* PtPdCu2(010) surface (space group No. 12), 6.8 Å film: EAM (force field) surface formation energy 2.17 J m-2
* Al2PAs(11-20) surface (space group No. 160), 7.9 Å film: DFT (PBEsol) surface formation energy 0.87 J m-2
* Zr2TiNbN4 (space group C2/m), (010) surface, 4.7 Å film: DFT (PBE) surface formation energy 2.52 J m-2
* Sn7S2Se5(100) surface (space group No. 12), 8.4 Å film: DFT (PBE) (remark: doubtful: it includes the strain energy of another functional's geometry) surface formation energy 0.22 J m-2
* GaBP2 (space group R3m), (11-20) surface, 7.0 Å film: DFT (LDA) surface formation energy 0.90 J m-2
* AgAl5(001) surface (space group No. 10), 6.9 Å film: PET-OMat-S (machine-learned potential) surface formation energy 0.74 J m-2
* rock-salt lead selenide(001) surface (space group No. 225), 15.4 Å film: DFT (PBE) (remark: doubtful: it includes the strain energy of another functional's geometry) surface formation energy 0.18 J m-2
* orthorhombic lithium superoxide(001) surface, 3.9 Å film: PET-OMat-S (machine-learned potential) surface formation energy 0.31 J m-2